Q: What does rev-vdW-DF2 give for trigonal ordered Ti0.5Zr0.5Se2 [P-3m1, trigonal]?
A: The frequency of the lowest Γ-point optical mode (negative values denote imaginary frequencies) is 30.03 cm⁻¹.

Task: estimate the hybrid DFT (HSE06) result for hexagonal TaRhCo [P63/mmc, hexagonal].
Answer: frequency of the lowest Γ-point optical mode (negative values denote imaginary frequencies) 73.02 cm⁻¹